Calculated properties

## lone Co adatom on the Ge-alloyed Ta(110) surface, with Ge in 25% of top-layer sites
r2SCAN+rVV10 results
remark: probably depends on the cell's size; the clean slab's structure differs between functionals; the added element's arrangement is assumed
d_min(adatom–Ta) at the saddle point of the lowest-energy hopping path: 2.35 angstrom
adatom height at the transition state of the easiest hop, relative to the clean surface's outermost atom: 1.83 angstrom
net Bader charge at the saddle point of the lowest-energy hopping path: -0.39 e
adatom local spin magnetic moment, magnitude, by Hirshfeld analysis at the saddle of the minimum-barrier hop: 1.92 μB